Crystal  Case  Method  Remark  Result
α-TeO₂  silicon dopant on a tellurium site (SiTe)  DD-RSH-CAM  a further charge may be stable  highest stable charge state 0.00 e; lowest charge state that is stable -2 e
hydroxylated α-Al₂O₃(0001) surface with 15.3 bridging OH groups per nm²  band of the rock of SiH2 bonded to Cl and O (mixed with the twist of SiH2 bonded to Cl and O; one mode per cell) at the reacting site after the step O-H* + SiH2Cl2 → O-SiH2Cl* + HCl, cell area 1.4 nm²  r2SCAN+rVV10  not checked against measurements; the product may have lower forms  IIR per cell (E ⊥ surface) 1.8 km/mol